First-principles data

Pt monomer on the bare WC(0001) surface with W termination, no reaction with the surface; r²SCAN+rVV10 (remark: this method missed its lab check); single-atom adsorption strength relative to the gas-phase atom (higher = more strongly bound): 6.70 eV
amorphous NbN with one added Al atom, seeded in the largest open-volume sites and relaxed, site-averaged; DFT (r2SCAN) (remark: not checked against measurements; a learned potential made the glass; the glass settled further at some sites); solution energy with bulk aluminum as the reference state: -0.11 eV
an N vacancy near the interface of Si3N4 on the polar faces of Al0.25Ga0.75N, 3.3 Å into the Al0.25Ga0.75N from interface 2, the N face, (000-1), of Al0.25Ga0.75N against Si3N4, at a site bonded to 1 Al + 3 Ga; hybrid DFT (HSE06) (remark: one site in one model; not converged with the cell's size; this method missed its lab check; includes rebonding); offset ΔQ of the potential energy minima in the configuration coordinate diagram, +3/+1: 10.1 amu^½ Å
bare tungsten(110), HfCl4 adsorbed on a full inhibitor layer of hexanethiol (bound by HexSH → C6H13S* + ½ H2; 6.1 per nm²), A = 1.48 nm² per cell; rev-vdW-DF2//r²SCAN+rVV10 (remark: not checked against measurements); E$_{ads}$ of the molecule (negative = bound): -0.20 eV
amorphous In-Ga-Zn oxide (In:Ga:Zn = 3:1:1), O atom (bonded to 3 In and 1 Zn; 3.23 Å from the defect) at an O vacancy holding two H (charge 0; as two H on metals; the missing O was bonded to 3 In and 1 Ga; nearest metals Ga at 1.8 Å, In at 2.3 Å, In at 2.7 Å, In at 2.7 Å and In at 3.4 Å); HSE06 on r²SCAN geometries (remark: such values missed their lab check; a learned potential made the glass); ¹⁷O quadrupole coupling constant (C_Q): 2.74 MHz
isolated neutral Ar–Fe diatomic system, most stable electronic state found, E = 0 for the dissociated atoms; scalar-relativistic r²SCAN (remark: not checked against measurements); E$_{int}$ at R = 3 Å: 0.048 eV
Co at the Cu Σ11 (113) symmetric tilt GB with [1$\bar{1}$0] tilt axis (fcc), Cu-site substitution at the loosest site, GB area per solute 0.85 nm²; DFT (r2SCAN) (remark: this method missed its lab check); energy change on moving the solute from a substitutional site in bulk Cu to the segregation site: 0.05 eV
cubic RuAl in No. 221, Mg diffusing by the vacancy mechanism, substitutional on the Ru site, paired with V_Ru; DFT (r2SCAN) (remark: this method missed its lab check; an upper bound); diffusion activation energy at constant vacancy concentration: 2.05 eV
the reaction NH* → H* + N* on Si-terminated TaSi2(10-12); RPBE//rev-vdW-DF2 (remark: not checked against measurements; the surface itself rearranges); reaction energy relative to isolated adsorbed species, without coadsorbate interactions: 0.30 eV
hydroxylated m-ZrO$_{2}$($\bar{1}$11) with 4.5 bridging OH/nm², Mo(C6H6)2 adsorbed, lateral cell area 1.33 nm², under 10 Pa of gas; transition-state theory on r²SCAN+rVV10 (remark: not checked against measurements; a structure isn't fully relaxed); lg θ$_{eq}$ for molecular adsorption at 250 °C, with no reactions considered: -4.5
regular B-N bond near the interface of h-BN on monolayer MoS2, 1.8 Å into the h-BN from interface 1, total charge 0, reaction: among the atoms of B-N + H2, a step that breaks H-H and forms B-H and N-H; HISS (remark: one path at one site in one model; a more direct path may be much lower; an end point may not be fully relaxed; may include a change elsewhere in the stack; not checked against measurements); E$_{TS}$ − E(site⁰) − E(H$_{2}$, gas): 2.82 eV
a shorted capacitor of wurtzite GaN (0001) between Re(0001) electrodes, 8 cation planes thick, hcp Re strained to fit the film, abrupt single-domain model; PBEsol with a finer k-mesh on r²SCAN+rVV10 geometries (remark: the same calculation in r2SCAN+rVV10 missed its lab check; a band edge may be pinned at the Fermi level; includes any change in the interface's bonding); Φ$_{n}$(P away from electrode) − Φ$_{n}$(P toward electrode): -0.83 eV